Computed values

H interstitial in amorphous In-W-Zn-O (In:W:Zn = 3:1:2), number of atoms: 155, sample index: 6 | HISS + transition-state theory with r²SCAN prefactors (remark: a learned potential made the glass; the activation energy is too high, to judge by measurements on In-Ga-Zn oxides) | Ea(D) of the defect (q = +1, 100–400 °C): 1.25 eV | base-10 logarithm of the diffusivity prefactor D0 in cm²/s in the +1 charge state, 100–400 °C: -0.9
hexagonal Si2 V1 (P6222), Br trapped at a vacancy of Si, Br adjacent to 5 V and 9 Si, including the cost of creating the vacancy, HBr as Br source with H2 as by-product, elemental reservoir for the removed Si | PBEsol on rescaled r²SCAN geometries (remark: not checked against measurements) | dissolution energy neglecting zero-point vibrations: 3.66 eV | heat of solution with the ZPE correction calculated in r2SCAN: 3.67 eV